First-principles data

freestanding (101)-oriented Hf0.5Zr0.5O2 thin film 8 cation layers thick, cut from the ferroelectric orthorhombic Pca2_1 phase, polar axis c, Hf and Zr in alternate planes, with 1 H2O taken up on each face and 1 × (H⁺ taken off on the positive face and H⁺ added on the negative face) per 37 Å² cell by r2SCAN+rVV10 (remark: not checked against measurements) → mean nearest-neighbor cation–anion distance in cation layer 7 from the polarization's positive face 2.144 Å, mean nearest-neighbor cation–anion distance in cation layer 8 from the polarization's positive face 2.098 Å
freestanding (101)-oriented HfO2 thin film 8 cation layers thick, cut from the ferroelectric orthorhombic Pca2_1 phase, polar axis c, at -1.5% biaxial strain, with 1 × (OH⁻ added on the positive face and H⁺ added on the negative face) per 35 Å² cell by r2SCAN+rVV10 (remark: not checked against measurements) → mean nearest-neighbor cation–anion distance in cation layer 7 from the polarization's positive face 2.111 Å, mean nearest-neighbor cation–anion distance in cation layer 8 from the polarization's positive face 2.060 Å